Simulation summary

[HSE06] monoclinic AuLu8Li7O16 (Pm): volume per atom = 12.1 Å^3/atom
[r²SCAN] orthorhombic Ir2Ta2HfB2 (Cmmm): volume per atom = 13.4 Å^3/atom
[r2SCAN+rVV10] rhombohedral RbCsCl2 (R-3m): volume per atom = 38.1 Å^3/atom
[r²SCAN] monoclinic IrOF3 (Cc): volume per atom = 13.2 Å^3/atom
[r2SCAN+rVV10] rhombohedral Bi2Au3NaK2 (R3m): volume per atom = 28.3 Å^3/atom
[r²SCAN] Sr4CuFe3O12 (Im-3m): volume per atom = 11.2 Å^3/atom
[r²SCAN] La3FeSb6 (Cmme): volume per atom = 29.4 Å^3/atom
[r2SCAN+D4] ZnWTe2Cl2 (P3m1): volume per atom = 24.1 Å^3/atom